Task: estimate the vdW-DF2 result for NiPd₃InBi [P3m1, no. 156] (on the lattice of NiCu3InBi).
Answer: electronic density of states near the Fermi level (within about 0.2 eV) 0.404 states/eV per atom

Q: What does r2SCAN meta-GGA give for ZrSn₅Ga₂O₂ [Amm2, no. 38] (remark: doubtful)?
A: The electronic density of states near the Fermi level (within about 0.2 eV) is 0.314 states/eV per atom.